First-principles data

| Formula | Symmetry | System | Functional | Remark | Result |
|---|---|---|---|---|---|
| process HF + Sn(OH)3(OSiF3) → SiF4 + Sn(OH)4 in the aqueous phase | - | purely implicit solvation in pure water, undissociated molecules at 1 M | LC-ωPBE-D3(BJ)/SMD//B3LYP-D4 | checked against only a few measurements; the continuum hydrates HF too weakly | ΔG at 25 °C -6.0 kJ/mol |
| gallium antimonide-I | - | vacancy–Si defect pair (V_Sb–Si_Sb), charge state +2, Cs symmetry | RPBE at r2SCAN's lattice | - | average distance between the defect Si and its 4 neighbouring Ga atoms in a supercell of 64 lattice sites sampled at a single k-point 2.414 Å |
| isolated Co_ad on Ir(111) with a 1/4 ML Cl adlayer | - | - | GGA-PBEsol | it has partly or wholly broken a bond of the surface; the added element's arrangement is assumed | shortest adatom–Cl bond length at the saddle point of the hop with the lowest activation energy 2.09 Å; h_TS of the easiest hop (zero at the clean surface's outermost atom) 0.20 Å; Bader charge at the saddle point for the most favorable hop 0.83 e; adatom local spin magnetic moment, magnitude, by Hirshfeld analysis at the saddle of the minimum-barrier hop 2.06 μ_B |
| Mo | Im-3m | randomly placed S atoms on Mo sites, 12.0 per 100 lattice sites | GGA-PBEsol | - | d_min(S–S) 2.86 Å; shortest S–Mo distance 2.36 Å; d_min(Mo–Mo) 2.44 Å |
| PtAl2 (platinum dialuminide) | Fm-3m | Sn substitutional on Al (Sn_Al), Δμ_i ≤ 0 and vacancy E_f ≥ 0 as the only bounds on the rich limits, no limits from other compounds | r²SCAN | not checked against measurements | defect formation energy of dissolved Sn, Pt-rich chemical potentials, bulk Sn reference -0.69 eV; defect formation energy of dissolved Sn, Al-rich chemical potentials, bulk Sn reference 0.76 eV |
| amorphous indium-zinc oxide (1:3 In:Zn) | - | Zn atom (bonded to 5 O at 2.03 to 2.12 Å), non-defective cell, melt-quench realization 5 | HSE06 on r2SCAN geometries | such values missed their lab check; a learned potential made the glass | ⁶⁷Zn NQCC (C_Q) 19.2 MHz |
| Ti diffusion along the Σ7 (0001) twist grain boundary in hcp Ru | - | - | RPBE | the same calculation in r2SCAN missed its lab check | diffusion activation energy along [3-1-20], including any defect formation 3.15 eV; diffusion activation energy along [-15-40], including any defect formation 3.15 eV; change in diffusion activation energy from bulk to boundary (direction of lowest activation energy) -1.58 eV; activation energy in the easiest direction minus the bulk value, plus the segregation energy -1.92 eV |
| HfZrO4 (HZO) | Pc | H–Al defect pair (H_i–Al_Hf), polar orthorhombic phase, Hf and Zr in alternate (001) planes, charge +1, spin 1/2, about C1 symmetry, nucleus: H with 1 O at 0.98 Å and 1 Zr at 2.45 Å, part of the defect, 3.08 Å from the atom with the most spin | PBEsol on HSE06 geometries | a lower, rearranged state exists | ¹H isotropic hyperfine coupling constant 0.15 MHz; ¹H dipolar hyperfine coupling T (A∥ = a_iso + 2T) 5.17 MHz; site spin magnetisation (Voronoi-cell integration) 0.006 electrons |
| rearranged fluorinated wurtzite-type ZnO(10-10) with surface F, after 2-for-1 replacement of oxygen by fluorine (3.0 O replaced per nm²) | - | surface unit cell of 1.34 nm² | r2SCAN+rVV10 | a rebuilt layer, which a real surface needn't reach; from a provisional projection | mean F–Zn pair ICOHP for added F located more than 0.6 Å below the topmost of its 4 bonded Zn -0.85 eV; ICOBI_avg(F–Zn) for introduced F bound to 4 Zn (the highest of them more than 0.6 Å above that F) 0.09 |
| amorphous Al2O3 on an amorphous InGaZnO4 substrate | - | Ga atom (bonded to 4 O at 1.77 to 1.94 Å; 2.7 Å from the defect's centre; 0.5 Å into the amorphous InGaZnO4 from the interface) at an O vacancy (charge +2; 0.2 Å into the amorphous InGaZnO4 from the interface) in a stack | PBEsol ΔSCF on HSE06 geometries | atoms' shifts narrowly missed their lab check; one small model of the interface; includes a wider rearrangement of the stack; not converged with the cell's size | Ga 2p binding energy shift with respect to the same atom without the defect 0.82 eV; initial-state part of the defect-induced Ga 2p BE shift (same atom, with vs. without the defect) 0.81 eV |
| Ge(111), with one H on each top Ge atom, after adsorbing 3.2 H per nm² | - | reaction H(g) → H(surface), 1.25 nm² cell | r2SCAN+rVV10 | this method missed its lab check on metals; a rebuilt layer, which a real surface needn't reach | integral reaction energy at this coverage, averaged from zero coverage -2.07 eV |
| YAl3N4 | Cm | Re on Al's site, an ordered alloy, on the 2a site with 4 N neighbours at a mean 1.96 Å | r2SCAN with HSE06 band edges | spin-orbit coupling matters here, and is left out; less sure for a partly filled d or f shell; an unsure finite-size correction; the host's gap may be too narrow | transition level (3+/4+) above E_v 0.79 eV; transition level (3+/4+) below E_c 2.92 eV; triple donor level (2+/3+) above E_v 1.15 eV; triple donor level (2+/3+) below E_c 2.56 eV |
| hydroxylated monoclinic HfO2(-111), with 2.3 terminal OH and 2.3 bridging OH per nm² | - | band of the skeletal bend at Mo bonded to Cl and four O (mixed with the skeletal bend at Hf bonded to seven O; one mode per cell) at the reacting site before the step O-H* + O-MoO2Cl* → (O)2MoO2* + HCl (earlier: MoO2Cl2 binds at O-H and loses Cl as HCl), 1.3 nm² cell | r2SCAN+rVV10 | not checked against measurements; other bonds also changed, which the equation doesn't show; less sure, as it couples to atoms that were held | infrared band strength per cell for out-of-plane polarisation 0.0 km/mol |
| Ir adatom on a free-standing 1T-PtSe2 monolayer with a nearest-neighbour Se divacancy across the layer, one vacancy in the top and one in the bottom face | - | - | r2SCAN+rVV10 | not checked against measurements; leaving the opening costs more; a lower state that displaces an atom of the sheet isn't counted | barrier to cross the sheet from its most stable binding site 1.27 eV |
| amorphous indium-zinc oxide (2:1 In:Zn) | - | O atom (bonded to 3 In; 3.99 Å from the defect) at an O vacancy (charge +2; the missing O was bonded to 3 In; nearest metals In at 2.0 Å, In at 2.3 Å, Zn at 3.3 Å, In at 3.3 Å and In at 3.6 Å) | LAK on r2SCAN geometries | such values missed their lab check; a learned potential made the glass; the structure isn't a minimum in HSE06; includes a lasting rearrangement of the glass | electric quadrupole coupling constant C_Q of the O-17 nucleus 4.55 MHz |
| wurtzite aluminum nitride | - | C–Be defect pair (C_N–Be_Al), charge -1, spin 1/2, about C3v symmetry, nucleus: Al with 4 N at 1.89 to 1.90 Å, 4.79 Å from the atom with the most spin, mean of 3 alike | r2SCAN on HSE06 geometries | - | e²qQ/h of ²⁷Al 0.89 MHz; site spin magnetisation (Voronoi-cell integration) 0.005 electrons |
| LaCl3(10-10) surface | - | reaction La(DME)* + 3 Cl* → La vacancy + LaCl3(DME)(g) (DME = 1,2-dimethoxyethane) at a top La atom (originally bonded to 8 Cl), surface unit cell of 1.96 nm² | r2SCAN+rVV10 | not checked against measurements | desorption energy (E_des) of the etch product 4.37 eV |
| adsorbate-free (100) surface of Si0.5Ge0.5 with p(2×2)-ordered tilted dimers | - | C atom (bonded to 2 O, and to Ge of the surface) of intact adsorbed CO2, coverage 0.82 × 10¹⁴ cm⁻² | r2SCAN on r2SCAN+rVV10 geometries | one random arrangement of the alloy; less sure, as electrons probably drifted into a level that the hole pulls down | C Bader charge (core-hole state, incl. hole charge) 0.51 e; increase in the adsorbate's Bader electron population with the core hole (an overestimate of the charge transfer) 0.65 |
| gaseous NbBr | - | name: niobium monobromide | binary-encounter-Bethe (BEB) theory on Hartree-Fock orbitals with an ωB97M-V threshold | not checked against measurements | total ionization cross section at an incident electron energy of 8 eV 0.207 Å²; total ionization cross section at an incident electron energy of 10 eV 0.909 Å²; total ionization cross section at an incident electron energy of 12 eV 2.02 Å² |
| a 3-atom Nb cluster on TiN(111), with a full layer of NH in the places of the next N | - | - | r2SCAN+rVV10 | an idealized termination; this method missed its lab check; reactions weren't searched for, so a lower one may exist | energy difference E(surface bonds broken) − E(lowest intact form) -5.14 eV |
| gas-phase reaction Hf(CH3)2Cp2 + Si(OH)3(Si(OH)3) → Hf(Si(OH)3)(CH3)2Cp + Si(OH)3(cyclo[CHCHCHCHCH]) | - | second reactant: a molecular model of an oxygen vacancy, which is an Si-Si bond; surface modeled: silica | ωB97X-D3(BJ) | the new group bends back onto the metal, which a surface may not allow | reaction entropy ΔS_r (298 K, 1 bar) 32.8 J/(mol K); reaction zero-point energy change ΔE_ZPE -9.1 kJ/mol |
| amorphous In2O3 | - | O atom (bonded to 4 In; 3.76 Å from the defect) at interstitial H (charge +1; as a hydroxyl; nearest metals In at 2.6 Å, In at 2.6 Å, In at 2.6 Å, In at 2.7 Å and In at 2.8 Å) | r²SCAN | not checked against measurements; a learned potential made the glass; without the cell's charged background, about 0.2 eV higher per unit of positive charge; with the core hole its sign may differ | ΔE_B(O 1s, initial state) with respect to the pristine-film O average -0.05 eV; initial-state O 1s core-level binding energy shift relative to the same atom in the defect-free structure 0.32 eV |
| gas-phase dissociative electron attachment e⁻ + PdF(acac) → Pd(acac)⁻ + F | - | acac: acetylacetonato | B2GP-PLYP-D3(BJ)//ωB97X-D3(BJ) | not checked against measurements | thermochemical threshold at 0 K 2.50 eV |
| the gas-phase reaction CF2C(OH)CHC(CF3)OH → CF3C(O)CHC(CF2)OH + H | - | - | a collision-limit estimate on ωB97M(2)//PBE0-D3(BJ) with Lindemann falloff | not checked against measurements | log10 of the upper limit to the rate constant in s⁻¹ at 300 °C in 100 Pa of N2 -10.2 |
| gas-phase oxidative-addition pathway from Pt(CH2CHCH2)2 + HCl to PtH(CH2CHCH2)2Cl | - | - | transition-state theory with Eckart tunneling on CCSD(T)//ωB97X-D3(BJ) | the same calculation in ωB97M-V missed its lab check on rates; may be far slower at low pressure; its basis overbinds saddles with such heavy atoms, so the barrier is probably too low | base-10 logarithm of the limiting high-pressure rate constant k_∞ in cm³ molecule⁻¹ s⁻¹ at 100 °C -25.3; base-10 logarithm of the limiting high-pressure rate constant k_∞ in cm³ molecule⁻¹ s⁻¹ at 200 °C -22.7; base-10 logarithm of the limiting high-pressure rate constant k_∞ in cm³ molecule⁻¹ s⁻¹ at 300 °C -20.9; base-10 logarithm of the limiting high-pressure rate constant k_∞ in cm³ molecule⁻¹ s⁻¹ at 400 °C -19.7 |
| diffusion of subsurface N toward the Si-terminated TaSi2(10-12) surface | - | N coverage 4.9 atoms/nm² (5 per cell), most weakly bound atom moving from its most stable subsurface site (depth ≤ 2.15 Å) to its most stable surface site, the rest staying adsorbed | rev-vdW-DF2 + harmonic transition-state theory | not checked against measurements | decimal logarithm of the rate constant k in reciprocal seconds at 200 °C 8.0; decimal logarithm of the rate constant k in reciprocal seconds at 300 °C 8.9; decimal logarithm of the rate constant k in reciprocal seconds at 400 °C 9.5 |
| amorphous indium gallium zinc oxide with an atomic ratio of In:Ga:Zn = 3:2:1 | - | O atom (bonded to 2 In and 1 Ga; 2.73 Å from the defect) at an O vacancy holding two H (charge 0; as two H on metals; the missing O was bonded to 2 In and 2 Ga; nearest metals Ga at 1.6 Å, Ga at 1.9 Å, In at 2.9 Å, In at 3.4 Å and In at 3.5 Å) | r²SCAN | not checked against measurements; a learned potential made the glass; includes a lasting rearrangement of the glass; with the core hole its sign may differ | ΔE_B(O 1s, initial state) with respect to the pristine-film O average 0.16 eV; initial-state O 1s core-level binding energy shift relative to the same atom in the defect-free structure 0.12 eV |
| amorphous W39Si23N38 with one added Na atom | - | largest interstitial voids as initial sites, relaxed, arithmetic mean over sites | PBEsol on r2SCAN geometries | the same calculation in r2SCAN missed its lab check; a learned potential made the glass; the glass settled further at some sites; single hops understate the barrier to diffusion | smallest single-jump activation barrier 2.35 eV; solution energy at the saddle point of the lowest-barrier hop, relative to bulk Na 1.91 eV |
| 4H-silicon carbide | - | F–C defect pair (F_C–C_Si), 4H polytype, charge +2, Cs symmetry, atom: the defect's C, with 3 C as neighbours | r²SCAN | - | ω_E (stiffest axis, all other atoms clamped) 791 cm⁻¹; second-highest vibrational wavenumber from the single-atom partial Hessian (all other atoms frozen) 778 cm⁻¹; lowest vibrational wavenumber from the single-atom partial Hessian (all other atoms frozen) 514 cm⁻¹ |
| corundum (alumina) | - | Zn–C defect pair (Zn_Al–C_Al), charge +1, spin 1/2, about C1 symmetry, nucleus: O with 4 Al at 1.87 to 2.02 Å, 2.53 Å from the atom with the most spin | HSE06 | - | isotropic part of the ¹⁷O hyperfine tensor -13.6 MHz; anisotropic ¹⁷O hyperfine coupling constant b (A∥ = a + 2b) -15.1 MHz; quadrupolar coupling constant χ of oxygen-17 1.13 MHz; η 0.76; site spin magnetisation (Voronoi-cell integration) 0.084 electrons; s contribution to the site's PAW-sphere spin magnetisation 0.002 electrons |
| Hf adatom on free-standing 1L 1H-WSe2 with a V_W + 3V_Se defect complex of adjacent sites, cut from the upper face | - | as adsorbed, bottom-side approach | r2SCAN+rVV10 | this method missed its lab check | vertical displacement from the sheet midplane, upward positive -0.10 Å |
| the transition state of the gas-phase protolysis HfH(CH3O)3 + H2 → HfH2(CH3O)2 + CH3OH | - | singlet path | ωB97X-D3(BJ) | - | imaginary frequency magnitude 1110 cm⁻¹; length of the additional Hf-H bond between the two reactants 2.13 Å; Mayer bond index of the additional Hf–H bond joining the two reactants 0.19; Hirshfeld partial charge summed over the first reactant's atoms 0.03 e |